Simulation summary

Q: What does rSCAN give for a neutral Bi vacancy (V(Bi)) in K2AgBi in Cmcm, #63 (32-atom cell, from the pure elements) (remark: doubtful: it includes the strain energy of another functional's geometry)?
A: The defect formation energy is 2.66 eV.

Q: What does PBE+D3(BJ) give for a sheet of In2GaSe2S in Cm (1 layer)?
A: The ionization energy is 6.04 eV.

Q: What does RPBE give for Ru substituting for Co (next to 6 Si and 2 Zr) in Zr3Co2Ni2Si5 in Pmm2 (1 in 4) (remark: doubtful: the average over energy may be far from the value at the Fermi level itself, and can even change the other way)?
A: The N(E) within ~0.4 eV of E_F is 0.376 states/eV per atom.

Task: estimate the vdW-DF-cx result for a (10-10) slab of magnesium telluride (MgTe) in P6_3mc, #186 (4.0 Å film).
Answer: electron affinity χ 2.66 eV

Task: estimate the r2SCAN result for the KAg2AsO4 (100) surface in I-42m, #121 (14.7 Å film).
Answer: mean nearest-neighbour (NN) spacing 1.974 Å, geometric slab thickness excluding atomic radii 13.68 Å and min. internuclear distance 1.689 Å

Q: What does MACE-MPA-0+D3(BJ) (machine-learned potential) give for the CsCNS (100) surface in Pnma, #62 (7.9 Å film)?
A: The surface energy is 0.26 J m⁻².

Task: estimate the PBEsol result for a (10-10) slab of zinc telluride (ZnTe) in P6_3mc, #186 (7.4 Å film).
Answer: mean nearest-neighbour (NN) spacing 2.548 Å, geometric slab thickness excluding atomic radii 6.709 Å and min. internuclear distance 2.489 Å

Task: estimate the r2SCAN result for the K4ZnP2 (11-20) surface in R-3m, #166 (8.4 Å film).
Answer: electron affinity χ 2.20 eV

Task: estimate the PBEsol result for the AuAgAl (11-20) surface in R3m, #160 (7.4 Å film).
Answer: computed band gap E_g 0.00 eV

Q: What does PBEsol+D3(BJ) give for the wurtzite magnesium monoxide (10-10) surface in P6_3mc, #186 (11.4 Å film)?
A: The electron affinity χ is 2.72 eV.
In the lab, MgO (rocksalt, Fm-3m) shows an electron affinity of 0.85 eV (300 K).

Q: What does PBEsol give for a substitutional P impurity at the Te site (P(Te)) in TeSe5 in C2, #5 (under +1.5% of biaxial strain in the (010) plane (on the ordered crystal's own axes), 1 in 6)?
A: The computed HOMO-LUMO energy gap ΔE_HL is 0.000 eV.

Q: What does PBEsol give for the (110) surface of HfTiSi4 in F222 (6.3 Å film)?
A: The mean nearest-neighbour (NN) spacing is 2.482 Å, the geometric slab thickness excluding atomic radii is 5.608 Å and the min. internuclear distance is 2.415 Å.

Q: What does vdW-DF-cx give for neutral interstitial Pt (Pt(i)) in platinum digermanide (PtGe2) in Pnnm, #58 (24-atom cell)?
A: The N(E) within ~0.4 eV of E_F is 0.308 states/eV per atom.

Q: What does PBEsol give for the (10-10) surface of PbCdS2 in R-3m (6.9 Å film)?
A: The surface energy is 0.52 J m⁻².

Task: estimate the HSE06@PBE result for a two-dimensional crystal of InGaS2 in P3m1, #156 (3 layers).
Answer: computed band gap E_g 2.07 eV

Task: estimate the MS2 result for Ga2AlAs3 in Cc, #9 (remark: doubtful: it includes the strain energy of another functional's geometry).
Answer: formation enthalpy -0.42 eV atom⁻¹